According to DD-PBE0 on HSE06 geometries, a niobium dopant on a magnesium site (Nb_Mg) in MgO [Fm-3m] (charge +2, spin 1/2, about D4h symmetry, nucleus: Nb with 6 O at 2.00 to 2.09 Å, part of the defect and with the most spin) (remark: transition-metal guests' couplings missed their lab check; much of the isotropic part may be the PAW potential's error; the PAW potential put a test molecule's isotropic part far off; the orbital term is left out, and may be large) has a ⁹³Nb Fermi contact hyperfine coupling a_iso of -290 MHz.
At the PBEsol on HSE06 geometries level, a pair made of a niobium dopant on a hafnium site and an indium dopant on a hafnium site (Nb_Hf–In_Hf) in monoclinic HfO2 (charge +1, spin 1/2, about C1 symmetry, nucleus: Nb with 7 O at 1.88 to 2.26 Å, part of the defect, 3.75 Å from the atom with the most spin) (remark: transition-metal guests' couplings missed their lab check) shows a ⁹³Nb Fermi contact hyperfine coupling a_iso of -2.25 MHz and an anisotropic hyperfine constant b of ⁹³Nb (A∥ = a + 2b) of 0.04 MHz.